Calculated properties

Ga2O3 with an amorphous structure, Ga atom (bonded to 5 O at 1.82 to 1.99 Å), pristine, quenched model 5 / LAK on r2SCAN geometries (remark: such values missed their lab check; a learned potential made the glass) / ⁷¹Ga quadrupolar coupling constant C_Q: 6.8 MHz
amorphous Ga-Zn-O with Ga:Zn = 5:1, Ga atom (with a share of the trapped electrons; neighbours O at 1.92, 1.95, 2.00 and 2.01 Å; nearest metal Ga at 2.53 Å; 1.65 Å from the defect) at an O vacancy (charge 0; the missing O was bonded to 3 Ga; nearest metals Ga at 1.5 Å, Ga at 1.6 Å, Ga at 2.3 Å, Ga at 3.4 Å and Ga at 3.4 Å) / r²SCAN (remark: such values missed their lab check; a learned potential made the glass) / ⁷¹Ga quadrupolar coupling constant C_Q: -17.4 MHz / asymmetry ηQ of the quadrupole coupling tensor: 0.47
amorphous Ga-Zn-O with Ga:Zn = 1:1, Ga atom (bonded to 4 O at 1.79 to 1.87 Å), pristine, quenched model 8 / r2SCAN with semicore states (remark: such values missed their lab check; a learned potential made the glass) / ⁷¹Ga quadrupolar coupling constant C_Q: 15.6 MHz
amorphous In-Ga oxide (In:Ga = 1:5), Ga atom (bonded to 4 O at 1.81 to 1.89 Å), defect-free, quenched sample 7 / r2SCAN with semicore states (remark: such values missed their lab check; a learned potential made the glass) / ⁷¹Ga quadrupolar coupling constant C_Q: 36.5 MHz
amorphous Ga-Zn-O with Ga:Zn = 2:1, Ga atom (bonded to 4 O at 1.82 to 1.90 Å) (the higher in coupling of 2 such), pristine, quenched model 4 / LAK on r2SCAN geometries (remark: such values missed their lab check; a learned potential made the glass) / ⁷¹Ga quadrupolar coupling constant C_Q: -15.9 MHz
amorphous oxide with a metal composition of In:Ga:Zn = 2:3:1, Ga atom (bonded to 4 O at 1.79 to 1.95 Å), pristine, quenched model 8 / LAK on r2SCAN geometries (remark: such values missed their lab check; a learned potential made the glass) / ⁷¹Ga quadrupolar coupling constant C_Q: -30.0 MHz
amorphous In-Ga-Zn oxide (In:Ga:Zn = 1:4:1), Ga atom (bonded to 5 O; 3.48 Å from the defect) at an O vacancy (charge 0; the missing O was bonded to 1 In, 2 Ga and 1 Zn; nearest metals Ga at 1.5 Å, Zn at 1.7 Å, Ga at 2.3 Å, In at 2.3 Å and Ga at 3.5 Å) / LAK on r2SCAN geometries (remark: such values missed their lab check; a learned potential made the glass) / ⁷¹Ga quadrupolar coupling constant C_Q: 24.3 MHz